Simulation summary

An O atom (bonded to 3 Mo of the surface; one of 2 alike) of reacted RuO4 (split into ORu (on Mo) and 3 × O (on Mo)) on bare Mo(110) surface (coverage 0.89 × 10¹⁴ cm⁻²) was studied in r2SCAN+rVV10 (remark: other products may be lower), where its shortest O–Mo bond length to the surface equals 2.00 Å, its d_max(O–Mo) to the surface equals 2.08 Å and its vertical offset Δz from the highest non-H atom of the pre-adsorption surface equals 1.3 Å. Rh(acac)(CO)2 adsorbed on Al/Rh-terminated RhAl(110) (acac: acetylacetonate) was studied in detailed balance with unit sticking on optB88-vdW//rev-vdW-DF2 (remark: the same calculation in rev-vdW-DF2 missed its lab check on binding energies), where its log10 of the rate constant for desorption in s⁻¹ at 200 °C equals -8.5, its log10 of the rate constant for desorption in s⁻¹ at 300 °C equals -3.5 and its log10 of the rate constant for desorption in s⁻¹ at 400 °C equals 0.0. The reaction NH2* + EtSH → SEt* + NH3 (EtSH = ethanethiol) on amorphous Si3N4 with 4.3 NH2 and 4.3 NH per nm² (1.16 nm² cell) was studied in rev-vdW-DF2//r2SCAN+rVV10 (remark: not checked against measurements; its edge-sharing tetrahedra may be unusually reactive; one patch of a glass that a learned potential made; the slab has a lower form), where its E(adsorbed products) − E(separated reactants) equals -0.70 eV, its energy of the separated products relative to the separated reactants equals -0.21 eV and its ΔE_des (gaseous product) equals 0.49 eV. the splitting of the silicon model compound Si(SiH3)2(OH)-SiH3 at the Si-Si bond by HF in water (2 added explicit waters, c(etchant) = 1 mol/L, along the associative path) was studied in LC-ωPBE-D3(BJ)/SMD//B3LYP-D4 (remark: this method missed its lab check; the change with temperature is unreliable), where its common logarithm of the transition-state theory (TST) rate per bond per second in 1 molar etchant at 80 °C equals -7.1.